First-principles data

the loss of one O atom from adsorbed MoOCl4 to the Mo(321) surface, leaving MoCl4* and O*, at an oxygen precoverage of 10.8 atoms per nm² (slab area 1.11 × 10⁻¹⁴ cm² per cell) was studied in rev-vdW-DF2 (remark: this method missed its lab check on clean surfaces' barriers; the layer rearranges into a higher form than its reference, and a lower one may exist; it may split as it lands; the barrier may be far too high, as the top wasn't joined to the reactant; no saddle, as the path falls straight to the products), where its barrier along the proposed path, relative to the adsorbed reactant equals 0.58 eV.